Computed values

Mg₃Zn₂O₅ (space group C2/m, no. 12), (001)-plane biaxial strain: -1.6% by PBE → energy relative to the unstrained cell 5.023 meV/atom, mean in-plane stress, positive in tension -5.047 GPa
Mg₂GeO₂S₂ (space group Cm, no. 8), (001)-plane biaxial strain: +2.4% by MACE-MPA-0 (machine-learned potential) → energy relative to the unstrained cell 6.477 meV/atom, mean in-plane stress, positive in tension 2.625 GPa
Sn₂SeTe (space group Cm, no. 8), +0.75% strain applied along the [001] axis by PBEsol → energy relative to the unstrained cell 0.249 meV/atom, uniaxial stress, positive in tension 0.423 GPa
Ti3NbN4 (space group I4/mmm), +1% biaxial strain in the (110) plane by CHGNet 0.3.0 (machine-learned potential) → energy relative to the unstrained cell 1.430 meV/atom, mean in-plane stress, positive in tension 2.324 GPa